Calculated properties

Calculations on an atomically thin sheet of C (Fmmm) (5 layers) with rVV10 (remark: doubtful) yield an energy of cleavage of 0.51 J m-2. With PET-OMat-S+D3(BJ) (machine-learned potential), we obtain for an atomically thin sheet of BiSbTe$_{3}$ (P2/m) (1 layer) an energy of cleavage of 0.39 J m-2. Calculations on an atomically thin sheet of Hf$_{2}$ZrSe$_{3}$Te$_{3}$ (Cm) (2 layers) with PBE+D3(BJ) yield an energy of cleavage of 0.46 J m-2. Calculations on a sheet of Mo2SSe3 (P2/m) (3 layers) with PBE+D3(BJ) yield an energy of cleavage of 0.57 J m-2.